DFT results

Calculations on the Cl(O)-Zn(Al) associate in alpha-Al₂O₃ in No. 167 (charge +1, spin 1/2, about C1 symmetry, nucleus: Al with 6 O at 1.82 to 2.01 Å, 1.87 Å from the atom with the most spin) with DD-PBE0 on HSE06 geometries yield an aluminum-27 nuclear quadrupole coupling eQV_zz/h of -3.05 MHz and a net spin within the atom's Voronoi cell of -0.009 electrons.
Calculations on OH(ads) on Cl-precovered Rh(211) with an Cl areal density of 5.6 × 10^14 cm⁻² (slab cell with a surface area of 1.07 nm²) with r2SCAN+rVV10//rev-vdW-DF2 (remark: the same calculation in rev-vdW-DF2 missed its lab check on clean surfaces; the slab's lower magnetic state isn't used) yield a formation energy ΔEf with respect to gaseous H₂O and H₂ of 0.00 eV and a ΔE_ads relative to the clean surface (positive = weaker adsorption) of 0.70 eV.
With HSE06 on r2SCAN geometries, we obtain for a Ga atom (bonded to 5 O; 3.84 Å from the defect) at an O vacancy with one H 2.8 Å away (charge -1; as H on metal; the missing O was bonded to 3 Ga; the metals nearest to the vacant site are Ga at 1.5 Å, Ga at 1.7 Å, Ga at 2.2 Å, Ga at 3.2 Å and Ga at 3.3 Å) in non-crystalline In-Ga oxide of metal composition In:Ga = 1:5 (remark: such values missed their lab check; a learned potential made the glass; metals trap two of the electrons, and in HSE06 such forms are almost never as stable as charge +1) a C_Q(⁷¹Ga) of 15.1 MHz.
With r2SCAN+rVV10, we obtain for cleavage on the (0001) plane of rhombohedral Bi₂Se₃ in No. 166 (tetradymite structure, cleaved between atomic planes 2.80 Å apart, Se-terminated on both sides) (remark: on a k-mesh that may miss the band edges) a computed band gap of the widely separated, unrelaxed cleaved halves of 0.80 eV.